| Formula | Space group | Theory | Cell volume per atom [A^3/atom] |
|---|---|---|---|
| TiIr5 | F-43m, cubic | PBEsol | 15.3 |
| LiZn2AlSe4 | I-4 | PET-MAD-S 1.6 (machine-learned potential) | 22.7 |
| NbWIr6 | P-6m2, hexagonal | r2SCAN | 14.7 |
| double perovskite Sr2TiMoO6 | Fm-3m, cubic | PBEsol | 12.1 |